Task: estimate the HSE06 on r2SCAN geometries result for a Ga atom (neighbours O at 1.83, 1.84, 1.86 and 1.86 Å; nearest metal Ga at 2.93 Å; 4.06 Å from the defect) at an O vacancy (charge +1; the missing O was bonded to 3 Ga; nearest metals Ga at 1.9 Å, Ga at 2.4 Å, Ga at 3.0 Å, Ga at 3.2 Å and Ga at 3.7 Å) in amorphous Ga2O3 (remark: not checked against measurements; a learned potential made the glass; this method's Ga and In couplings were 30 to 70% too small in two measured radicals; the isotropic part lacks core polarization; this form is never the stable one in HSE06).
Answer: A_iso(⁶⁹Ga) 44.8 MHz, smallest-magnitude principal value of the ⁶⁹Ga hyperfine tensor 42.0 MHz, intermediate-magnitude ⁶⁹Ga A-tensor principal component 42.9 MHz and principal ⁶⁹Ga hyperfine coupling constant of largest magnitude 49.5 MHz

Q: What does r2SCAN on HSE06 geometries give for a vacancy on the O sublattice in α-quartz SiO2 (#154) (charge -1, spin 1/2, about C1 symmetry, nucleus: O with 2 Si at 1.58 to 1.70 Å, 1.7 Å from the atom with the most spin) (remark: a lower, rearranged state exists)?
A: The nuclear quadrupole coupling constant of ¹⁷O is -4.83 MHz and the atomic spin population (Voronoi partitioning) is 0.080 electrons.

Q: What does transition-state theory on RPBE//r2SCAN+rVV10 give for the etch step (*Si)3SiF + HF(g) → (*Si)2SiF2 + *SiH (HF breaking the Si-Si back bond) on Si(111) terminated with one H per outermost Si atom (cell area 1.15 nm²) (remark: r2SCAN+rVV10 missed its lab check on barriers)?
A: The log10 of the rate per empty site in s⁻¹ for gas-phase reactant at 1 Torr crossing the barrier at 25 °C is -27.5, the log10 of the rate per empty site in s⁻¹ for gas-phase reactant at 1 Torr crossing the barrier at 250 °C is -14.4 and the log10 of the rate per empty site in s⁻¹ for gas-phase reactant at 1 Torr crossing the barrier at 600 °C is -7.4.

Task: estimate the DD-RSH-CAM + a hydrogenic model with r2SCAN's band mass result for Si on In's site in zinc-blende InAs (F-43m) (remark: spin-orbit coupling matters here, and is left out; this method missed its lab check).
Answer: (1+/0) defect level above the top of the valence band 0.53 eV and (1+/0) defect level below the bottom of the conduction band 0.00 eV

Task: estimate the ωB97M-V//ωB97X-D3(BJ) result for gaseous FeCp(SiH3)(CO) (name: carbonyl(cyclopentadienyl)(silyl)iron) (remark: not checked against measurements; a ground state's spin is unsure).
Answer: adiabatic ionization energy (rearranged cation) 6.83 eV

Q: What does B2GP-PLYP-D3(BJ)//ωB97X-D3(BJ) give for gaseous BH2(NHtBu) (name: (tert-butylamino)borane) (remark: not checked against measurements)?
A: The adiabatic IE is 9.29 eV.

Q: What does LAK on r2SCAN geometries give for an O atom (bonded to 2 In and 1 Zn; 3.49 Å from the defect) at an O vacancy holding one H (charge -1; as H on metal; the missing O was bonded to 1 In and 3 Zn; nearest metals In at 1.6 Å, In at 1.8 Å, Zn at 2.0 Å, Zn at 3.6 Å and In at 3.9 Å) in amorphous InGaZnO4 cooled from the melt at 270 K/ps (remark: such values missed their lab check; a learned potential made the glass; metals trap two of the electrons, and in HSE06 such forms are almost never as stable as charge +1; includes a lasting rearrangement of the glass)?
A: The ¹⁷O QCC (C_Q) is 4.85 MHz.

Task: estimate the rev-vdW-DF2 result for nitrogen incorporated at one aluminum lattice site in the surface plane of Al-terminated gamma-phase TiAl(110) (Miller indices in the 4-atom cell setting, N relaxes out of the substitutional position) (remark: this method missed its lab check on pure metals).
Answer: reaction energy of N-for-Al substitution by NH3 gas, with 3/2 H2(g) and solid Al as by-products 0.32 eV and energy change on moving the impurity to this site from an equivalent site 5.5 Å below the surface -0.37 eV

Task: estimate the PBEsol with a finer k-mesh on r2SCAN+rVV10 geometries result for a wurtzite-type Al0.67Sc0.33N(0001) capacitor with Si-terminated NiSi2(111) electrodes at zero bias (8 cation planes thick, ordered alloy with zigzag chains of the rarer cation, fluorite-type NiSi2 strained to fit the film, abrupt single-domain model) (remark: the same calculation in r2SCAN+rVV10 missed its lab check; includes any change in the interface's bonding).
Answer: ferroelectric modulation of the electron barrier height (polarisation away from minus towards the electrode) -0.04 eV

Q: What does r2SCAN+rVV10 give for a polar o-phase (Pca21) ZrO2 (011) film with 8 layers of metal ions and vacuum on both sides (polar c axis, 38 Å² surface cell with 3 H2O adsorbed per face and 1 H⁺ moved from the P+ face to the P− face) (remark: not checked against measurements)?
A: The mean Bader charge of H2O bound to no cations (at the polarization's negative face) is 0.00 e, the average cation–H2O bond length for 1-fold coordinated H2O on the negative polar surface is 2.28 Å and the avg. Bader partial charge of H2O (bound to 1 cation, negative polar surface) is 0.01 e.

Q: What does harmonic transition-state theory on RPBE//rev-vdW-DF2 give for the dissociation of BHN(C(CH3)(NCH(CH3)2))(CH(CH3)2)* into iPr-amd* and BH* on the Cu(111) surface (iPr-amd: N,N'-diisopropylacetamidinate)?
A: The log10 of the forward rate constant in s⁻¹ at 200 °C is -3.7, the log10 of the forward rate constant in s⁻¹ at 300 °C is -0.8, the log10 of the forward rate constant in s⁻¹ at 400 °C is 1.2 and the log10 k_b (s⁻¹ per site, unit coverages) at 300 °C is 7.5.

Task: estimate the transition-state theory on optB88-vdW//r2SCAN+rVV10 result for methoxo(methyl)bis(methylcyclopentadienyl)hafnium adsorbed on a full inhibitor layer of aniline (bound by aniline → C6H6N* + ½ H2; 1.9 per nm²) on pristine Ru(0001) (supercell area of 1.57 nm²) (remark: not checked against measurements; with estimated vibrations).
Answer: Arrhenius activation energy for molecular desorption (250 °C) 1.09 eV, log10 of the rate constant for non-dissociative desorption in s⁻¹ at 150 °C 5.7, log10 of the rate constant for non-dissociative desorption in s⁻¹ at 250 °C 8.2 and log10 of the rate constant for non-dissociative desorption in s⁻¹ at 350 °C 9.9

Q: What does scalar-relativistic r2SCAN give for a two-atom system of uncharged Cu and Hg in free space (lowest electronic state identified)?
A: The highest occupied molecular orbital energy at a separation of 0.35 Å is -3.64 eV, the highest occupied molecular orbital energy at a separation of 0.4 Å is -3.66 eV, the highest occupied molecular orbital energy at a separation of 0.45 Å is -3.71 eV, the highest occupied molecular orbital energy at a separation of 0.5 Å is -3.32 eV, the highest occupied molecular orbital energy at a separation of 0.6 Å is -3.33 eV and the highest occupied molecular orbital energy at a separation of 0.7 Å is -3.95 eV.

Q: What does r2SCAN+rVV10 in VASP give for CoCp2 adsorbed on amorphous Al2O3 with 7.2 OH per nm² (molecularly adsorbed at 0.90 per nm²) (remark: not checked against measurements; one small patch, and a learned potential made the glass; the surface is metastable, as it has a lower form)?
A: The adsorption energy, defined as E(adsorbate/surface) − E(surface) − E(free adsorbate) is -0.87 eV.

Task: estimate the DFT (LDA) result for a rutile TiO2 supercell (8 formula units) with 1 Lu substituting for Ti and 1 F for O (minimum-energy arrangement among those tried, cell and ions relaxed to zero stress, Imm2, a ≤ b along the undistorted rutile axes, single-domain state, fixed cell, 0 K) (remark: the same calculation in r2SCAN+rVV10 missed its lab check; undoped rutile TiO2 comes out much too soft).
Answer: mean static relative permittivity 85.9, a-axis static dielectric constant 88.8, static permittivity ε_b 88.8 and ε_c(0) 80.2

Q: What does DFT-r2SCAN give for a Mg substitutional on Al in wurtzite AlN (charge state -1) (remark: such values missed their lab check, which had only other elements)?
A: The average change in aluminum 2p binding energy from its perfect-crystal value for 11 atoms 3.1 Å from the defect center (initial-state approximation) is -0.60 eV.

Q: What does rev-vdW-DF2 give for the reaction Rh(C2H4)Cl2* → RhCl2* + C2H4* on Al/Rh-terminated RhAl(110) (remark: DFT didn't follow the whole path)?
A: The d_TS(Rh-C), breaking bond is 2.30 Å, the ν‡ (magnitude of the imaginary frequency, fixed slab) is 139 cm^-1, the Bader charge on the adsorbate in the transition state (net) is -1.45 e and the zero-point energy correction to the forward activation energy is -0.07 eV.

Q: What does transition-state theory on r2SCAN+rVV10 give for the reaction [C5H7O2]* + HfI4 → I* + [C5H7O2]HfI3 at a full inhibitor layer of acetylacetone (enol) (bound by Hacac + NH2* → C5H7O2* + NH3; 3.4 per nm²), less one molecule per cell, on a-Si3N4 surface bearing 4.3 NH2 groups and 4.3 NH groups per nm² (10 Pa gas pressure, 1.16 nm² cell) (remark: not checked against measurements; its edge-sharing tetrahedra may be unusually reactive; one patch of a glass that a learned potential made; the slab has a lower form; with estimated vibrations)?
A: The log10 of the desorption rate constant of the gaseous product in s⁻¹ at 250 °C is 12.0 and the log10 γ (γ = reaction probability per collision) at 250 °C is -10.4.

Task: estimate the HISS result for Cl on O's site in amorphous In-Zn oxide (In:Zn = 1:1) (mean over sites) (remark: a learned potential made the glass; not checked against measurements; the sites that gave a value needn't be typical).
Answer: reaction energy ΔE for V_O (charge 0) + ½Cl2 → filled site (charge +1) with E_F at the conduction band minimum (negative if favourable) -2.26 eV and reaction energy ΔE for V_O (charge +2) + ½Cl2 → filled site (charge +1) with E_F at the conduction band minimum (negative if favourable) -2.43 eV

Q: What does r2SCAN on r2SCAN+rVV10 geometries give for a surface Co atom (bonded to 9 Co, and to Cl and Mo of the adsorbate; 0.1 Å above the adsorbate-free surface's top heavy atom) beside reacted MoO2Cl2 (split into ClMoO2 (on Co) and Cl (on Co)) on bare Co(0001) surface (adsorption density 1.19 nm⁻²) (remark: other products may be lower)?
A: The ground-state QTAIM charge of Co is 0.11 e, the Bader charge on Co in the core-hole state, including the charge of the hole is 0.00 e, the ground-state μ_spin(Co) is 1.85 Bohr magnetons and the on-site spin magnetic moment μ_s of Co (XPS final state, with core hole) is 0.51 Bohr magnetons.

Q: What does HSE06 ΔSCF on r2SCAN+rVV10 geometries give for an N atom (bonded to 2 C, and to Hf of the surface) of intact adsorbed pyridine on clean m-HfO2(001) (adsorption density 0.95 nm⁻²) (remark: its lab check passed, but had no case like this; the surface is metastable, as it has a lower form; a bond of the surface opens)?
A: The N 1s binding energy (referenced to the vacuum level of the adsorbate-free surface, calibrated to one measured line) is 405.87 eV.

Q: What does B2GP-PLYP-D3(BJ)//ωB97X-D3(BJ) give for the EI fragmentation MoBr(CO) + e⁻ → [CO]⁺ + MoBr + 2e⁻ (gas phase) (remark: not checked against measurements)?
A: The thermochemical reaction threshold ΔE(0 K) is 15.47 eV.

Task: estimate the DFT-r2SCAN result for interstitial Mo in rutile TiO2 (P42/mnm) (remark: the spin is unsure; a lower state may be missing).
Answer: number of unpaired spins in charge state +6 0.0

Task: estimate the r2SCAN molecular dynamics result for one impact of a neutral 25 eV He atom on pristine W(100) (incident along the normal, on a line that passes 1.18 Å from W at the top and 1.37 Å from W 1.5 Å below the top, slab at 0 K) (remark: one trajectory, not a mean).
Answer: maximum depth d_max of He below the topmost host atom (negative above it) 2.07 Å, shortest distance reached between the projectile and any tungsten atom 1.06 Å and maximum recoil energy of any W target atom 1.55 eV